When the gas-phase dissociation W(CO)4(NH3) → W(CO)3(NH3) + CO is calculated with PBE0-D3(BJ)//ωB97X-D3(BJ) (remark: not checked against measurements), the bond dissociation energy at 0 K is 1.96 eV. When the unimolecular decomposition of ZrF$_{3}$Cl(g) to ZrF$_{3}$(g) and Cl(g) is calculated with CCSD(T)//ωB97X-D3(BJ) (remark: not checked against measurements), the bond dissociation energy at 0 K is 5.08 eV.